GaSb (gallium antimonide), silicon replacing gallium (Si(Ga)), charge +1, no free-carrier scattering, 1e20 defects/cm³ by HSE06 (partly with r2SCAN force constants) + T-matrix and Boltzmann transport (remark: the same calculation in r2SCAN missed its lab check on dopants that give free carriers; the defect's scattering is probably a little low) => mean phonon-defect scattering rate at 0.5 THz (force-constant perturbation only) 0.0031 ns⁻¹, mean phonon-defect scattering rate at 1 THz (force-constant perturbation only) 0.067 ns⁻¹, mean phonon-defect scattering rate at 1.5 THz (force-constant perturbation only) 2.4 ns⁻¹, mean phonon-defect scattering rate at 2 THz (force-constant perturbation only) 15 ns⁻¹, mean phonon-defect scattering rate at 3 THz (force-constant perturbation only) 6.6 ns⁻¹
aqueous cleavage of the Ti-N bond of Ti(OOH)(OH)2-NHTi(OH)3 (a cluster model of titanium nitride in peroxide) by OH⁻, 3 further explicit waters, etchant at 1 mol/L, hydrolysis by ωB97M-V/C-PCM//B3LYP-D4 (remark: this method missed its lab check; the metal has fewer neighbors than in many solids, so may react far more easily than its film; the metal may hold too few waters; ωB97M-V's barriers on metals are below measured ones; forms with a further bridge, which can be much lower, were left out) => Gibbs free energy of activation ΔG‡ at 25 °C for the greatest climb from the reactants or any previously reached minimum 1.1 kJ mol⁻¹, log10(k_Eyring/s⁻¹) per bond at 25 °C with 1 mol/L etchant 12.6